Simulation summary

1. amorphous Al2O3 with 7.2 OH per nm², reaction C2H5O* + H2 → C2H6O + H* at a full inhibitor layer of iodoethane (bound by EtI + H* → C2H5* + HI; 4.5 per nm²), 1.11 nm² cell, gas at 10 Pa: transition-state theory on r²SCAN+rVV10 (remark: this method missed its lab check on layers' densities and losses; a lower path may exist; one patch of a glass that a learned potential made; the slab has a lower form) log10 of the net rate per site in s⁻¹ at 150 °C, for this reaction in the absence of competing ones -18.9, log10 of the net rate per site in s⁻¹ at 250 °C, for this reaction in the absence of competing ones -14.1, log10 of the net rate per site in s⁻¹ at 350 °C, for this reaction in the absence of competing ones -11.3, log10 of the net rate per site in s⁻¹ at 450 °C, for this reaction in the absence of competing ones -9.4
2. bare Ru(0001), reaction Hf(NMe2)4 → C8H23HfN4* + H* (by C-H scission; Hf(NMe2)4 = tetrakis(dimethylamido)hafnium) at a full inhibitor layer of pivalic acid (bound by tBuCOOH → C5H9O2* + ½ H2; 3.8 per nm²), 1.57 nm² cell, gas at 10 Pa: transition-state theory on optB88-vdW//r²SCAN+rVV10 (remark: not checked against measurements; assumes that the H is carried off; with estimated vibrations) log10 of the net rate per site in s⁻¹ at 150 °C, for this reaction in the absence of competing ones -14.0, log10 of the net rate per site in s⁻¹ at 250 °C, for this reaction in the absence of competing ones -12.6, log10 of the net rate per site in s⁻¹ at 350 °C, for this reaction in the absence of competing ones -11.6
3. clean (111) facet of Cu, reaction [C6H5S]* + Hf(NMe2)4 → NMe2* + [C6H5S]Hf(NMe2)3 (Hf(NMe2)4 = tetrakis(dimethylamido)hafnium) at a full inhibitor layer of benzenethiol (bound by PhSH → C6H5S* + ½ H2; 5.4 per nm²), cell footprint 1.48 nm², gas pressure set to 10 Pa: transition-state theory on r²SCAN+rVV10 (remark: not checked against measurements; a lower path may exist; an inhibitor lifts off the surface, over an unknown barrier; from a constrained structure, not a true saddle; the final products' energy is unknown; with estimated vibrations) log10 of the net rate per site in s⁻¹ at 150 °C, for this reaction in the absence of competing ones -123.9, log10 of the net rate per site in s⁻¹ at 250 °C, for this reaction in the absence of competing ones -101.3, log10 of the net rate per site in s⁻¹ at 350 °C, for this reaction in the absence of competing ones -85.9
4. hydroxylated monoclinic ZrO2(-111), with 4.5 bridging OH per nm², reaction MoCl5 → MoCl4* + Cl* at a full inhibitor layer of acetylacetone (enol) (bound by Hacac + OH* → C5H7O2* + H2O; 3.0 per nm²), 1.33 nm² cell, gas at 10 Pa: transition-state theory on r²SCAN+rVV10 (remark: not checked against measurements; an unconfirmed saddle; the adsorbed precursor is ionized, so this holds only at about one per cell; the product can fall back, so it assumes a further step that takes 1 s; with estimated vibrations) log10 of the net rate per site in s⁻¹ at 250 °C, for this reaction in the absence of competing ones -14.2, log10 of the net rate per site in s⁻¹ at 400 °C, for this reaction in the absence of competing ones -14.2, log10 of the net rate per site in s⁻¹ at 550 °C, for this reaction in the absence of competing ones -14.1
5. a-HfO2 with a surface OH coverage of 6.7 per nm², reaction [C4H9S]* + Hf(MeCp)2Me2 → Me* + [C4H9S]Hf(MeCp)2Me (Hf(MeCp)2Me2 = dimethylbis(methylcyclopentadienyl)hafnium) at a full inhibitor layer of butanethiol (bound by BuSH + OH* → C4H9S* + H2O; 3.3 per nm²), less one molecule per cell,, cell footprint 1.19 nm², gas pressure set to 10 Pa: transition-state theory on r²SCAN+rVV10 (remark: not checked against measurements; one patch of a glass that a learned potential made; with estimated vibrations) log10 of the net rate per site in s⁻¹ at 150 °C, for this reaction in the absence of competing ones -14.3, log10 of the net rate per site in s⁻¹ at 250 °C, for this reaction in the absence of competing ones -10.7, log10 of the net rate per site in s⁻¹ at 350 °C, for this reaction in the absence of competing ones -8.3
6. model native oxide of Mo: a-MoO3, 4.1 OH nm⁻², reaction MoCl5 → MoCl4* + Cl*, cell footprint 1.46 nm², gas pressure set to 10 Pa: transition-state theory on optB88-vdW//r²SCAN+rVV10 (remark: r2SCAN+rVV10 missed its lab check on sticking probabilities; an upper limit; from a constrained structure, not a true saddle; its electronic state is in doubt; one patch of a glass that a learned potential made; the product can fall back, so it assumes a further step that takes 1 s; with estimated vibrations) log10 of the net rate per site in s⁻¹ at 150 °C, for this reaction in the absence of competing ones 0.2, log10 of the net rate per site in s⁻¹ at 250 °C, for this reaction in the absence of competing ones -2.2, log10 of the net rate per site in s⁻¹ at 350 °C, for this reaction in the absence of competing ones -4.1, log10 of the net rate per site in s⁻¹ at 450 °C, for this reaction in the absence of competing ones -5.4
7. a-SiO2 with a surface OH coverage of 4.1 per nm², reaction O-H* + butanal → O-(butanal·H)*, cell footprint 1.45 nm², gas pressure set to 10 Pa: transition-state theory on rev-vdW-DF2//r²SCAN+rVV10 (remark: this method missed its lab check on sticking probabilities; one patch of a glass that a learned potential made; the product can fall back, so it assumes a further step that takes 1 s; the slab has a lower form) log10 of the net rate per site in s⁻¹ at 150 °C, for this reaction in the absence of competing ones -8.0, log10 of the net rate per site in s⁻¹ at 250 °C, for this reaction in the absence of competing ones -9.3, log10 of the net rate per site in s⁻¹ at 350 °C, for this reaction in the absence of competing ones -10.1, log10 of the net rate per site in s⁻¹ at 450 °C, for this reaction in the absence of competing ones -10.7
8. bare Mo(110), reaction Mo(NMe2)4 → Mo(NMe2)3* + NMe2* (Mo(NMe2)4 = tetrakis(dimethylamido)molybdenum) at a full inhibitor layer of acetylacetone (enol) (bound by Hacac → C5H7O2* + ½ H2; 3.3 per nm²), 1.54 nm² cell, gas at 10 Pa: transition-state theory on optB88-vdW//r²SCAN+rVV10 (remark: not checked against measurements; from a constrained structure, not a true saddle; the final products' energy is unknown; the inhibitors move aside, over an unknown barrier; with estimated vibrations) log10 of the net rate per site in s⁻¹ at 150 °C, for this reaction in the absence of competing ones -55.8, log10 of the net rate per site in s⁻¹ at 250 °C, for this reaction in the absence of competing ones -46.2, log10 of the net rate per site in s⁻¹ at 350 °C, for this reaction in the absence of competing ones -39.6
9. clean (110) facet of W, reaction CH3S* → CH3* + S* at a full inhibitor layer of methanethiol (bound by MeSH → CH3S* + ½ H2; 8.1 per nm²), 1.48 nm² of surface per supercell: transition-state theory on r²SCAN+rVV10 (remark: this method missed its lab check on layers' densities and losses; a higher saddle may lie on the way; other bonds change too; the product can fall back, so it assumes a further step that takes 1 s; the products may lie far above their lowest places) log10 of the net rate per site in s⁻¹ at 150 °C, for this reaction in the absence of competing ones -1.7, log10 of the net rate per site in s⁻¹ at 250 °C, for this reaction in the absence of competing ones -1.4, log10 of the net rate per site in s⁻¹ at 350 °C, for this reaction in the absence of competing ones -1.1, log10 of the net rate per site in s⁻¹ at 450 °C, for this reaction in the absence of competing ones -1.0
10. a-TiO2 with a surface OH coverage of 4.1 per nm², reaction Ru(tmm)(CO)3 → Ru(tmm)(CO)2* + CO (Ru(tmm)(CO)3 = tricarbonyl(trimethylenemethane)ruthenium) at a full inhibitor layer of trimethoxy(propyl)silane (bound by Si(nPr)(OMe)3 + H* → SiC5H13O2* + CH4O; 2.0 per nm²), cell footprint 1.46 nm², gas pressure set to 10 Pa: transition-state theory on ωB97M-V//r²SCAN+rVV10 (remark: not checked against measurements; its electronic state is in doubt; one patch of a glass that a learned potential made; with estimated vibrations) log10 of the net rate per site in s⁻¹ at 150 °C, for this reaction in the absence of competing ones -13.6, log10 of the net rate per site in s⁻¹ at 250 °C, for this reaction in the absence of competing ones -11.2, log10 of the net rate per site in s⁻¹ at 350 °C, for this reaction in the absence of competing ones -9.5
11. a-Si3N4 with 4.3 NH2/nm² and 4.3 NH/nm², reaction N-H* + MoCl5 → N-MoCl4* + HCl at a full inhibitor layer of butanoic acid (bound by nPrCOOH + NH2* → C4H7O2* + NH3; 4.3 per nm²), less one molecule per cell,, cell footprint 1.16 nm², gas pressure set to 10 Pa: transition-state theory on r²SCAN+rVV10 (remark: not checked against measurements; from a constrained structure, not a true saddle; its edge-sharing tetrahedra may be unusually reactive; one patch of a glass that a learned potential made; the separated products may be too high; the slab has a lower form; the true top may be higher; with estimated vibrations) log10 of the net rate per site in s⁻¹ at 250 °C, for this reaction in the absence of competing ones -5.8, log10 of the net rate per site in s⁻¹ at 400 °C, for this reaction in the absence of competing ones -4.7, log10 of the net rate per site in s⁻¹ at 550 °C, for this reaction in the absence of competing ones -4.2
12. clean C54-TiSi2(001), reaction MoCl5 → MoCl4* + Cl* at a full inhibitor layer of trimethoxy(propyl)silane (bound by Si(nPr)(OMe)3 → SiC5H13O2* + CH3O*; 1.3 per nm²), cell footprint 1.57 nm², gas pressure set to 10 Pa: transition-state theory on r²SCAN+rVV10 (remark: not checked against measurements; an unconfirmed saddle; other bonds change too; the inhibitors move aside, over an unknown barrier; the product can fall back, so it assumes a further step that takes 1 s; the slab has a lower form; with estimated vibrations) log10 of the net rate per site in s⁻¹ at 250 °C, for this reaction in the absence of competing ones 3.8, log10 of the net rate per site in s⁻¹ at 400 °C, for this reaction in the absence of competing ones 3.5, log10 of the net rate per site in s⁻¹ at 550 °C, for this reaction in the absence of competing ones 3.2
13. clean TiN(100) surface, reaction [CH3S]* + Ru(EtCp)2 → EtCp* + [CH3S]Ru(EtCp) (Ru(EtCp)2 = bis(ethylcyclopentadienyl)ruthenium) at a full inhibitor layer of methanethiol (bound by MeSH → CH3S* + ½ H2; 6.2 per nm²), less one molecule per cell,, cell footprint 1.78 nm², gas pressure set to 10 Pa: transition-state theory on optB88-vdW//r²SCAN+rVV10 (remark: not checked against measurements; no saddle was found; the products lie above the transition state; with estimated vibrations) log10 of the net rate per site in s⁻¹ at 150 °C, for this reaction in the absence of competing ones -40.9, log10 of the net rate per site in s⁻¹ at 250 °C, for this reaction in the absence of competing ones -32.5, log10 of the net rate per site in s⁻¹ at 350 °C, for this reaction in the absence of competing ones -26.8
14. Cu2O(100) with 5.6 bridging OH per nm² (a model of copper's native oxide), reaction O-H* + MoCl5 → O-MoCl4* + HCl, 1.43 nm² cell, gas at 10 Pa: transition-state theory on HSE06-D3(BJ)//r²SCAN+rVV10 (remark: r2SCAN+rVV10 missed its lab check on sticking probabilities; a lower path may exist; an electron probably moves on adsorption; includes a rearrangement of the surface; its electronic state is in doubt) log10 of the net rate per site in s⁻¹ at 150 °C, for this reaction in the absence of competing ones 4.2, log10 of the net rate per site in s⁻¹ at 250 °C, for this reaction in the absence of competing ones 4.1, log10 of the net rate per site in s⁻¹ at 350 °C, for this reaction in the absence of competing ones 4.1, log10 of the net rate per site in s⁻¹ at 450 °C, for this reaction in the absence of competing ones 4.1
15. Co(0001) precovered with one monolayer of H in threefold fcc hollows, reaction aniline → NHPh* + H* (by N-H scission), cell footprint 0.84 nm², gas pressure set to 10 Pa: transition-state theory on r²SCAN+rVV10 (remark: this method missed its lab check on sticking probabilities; assumes that the H is carried off) log10 of the net rate per site in s⁻¹ at 150 °C, for this reaction in the absence of competing ones -15.6, log10 of the net rate per site in s⁻¹ at 250 °C, for this reaction in the absence of competing ones -12.7, log10 of the net rate per site in s⁻¹ at 350 °C, for this reaction in the absence of competing ones -10.7, log10 of the net rate per site in s⁻¹ at 450 °C, for this reaction in the absence of competing ones -9.2
16. H-terminated Si0.5Ge0.5(100)-(2×1) (one H per dimer atom), reaction Ge-H* + SiHCl3 → Ge-Cl* + SiH2Cl2, cell footprint 1.22 nm², gas pressure set to 10 Pa: transition-state theory on optB88-vdW//r²SCAN+rVV10 (remark: r2SCAN+rVV10 missed its lab check on sticking probabilities; one random arrangement of the alloy) log10 of the net rate per site in s⁻¹ at 150 °C, for this reaction in the absence of competing ones -9.8, log10 of the net rate per site in s⁻¹ at 250 °C, for this reaction in the absence of competing ones -7.9, log10 of the net rate per site in s⁻¹ at 350 °C, for this reaction in the absence of competing ones -6.5, log10 of the net rate per site in s⁻¹ at 450 °C, for this reaction in the absence of competing ones -5.5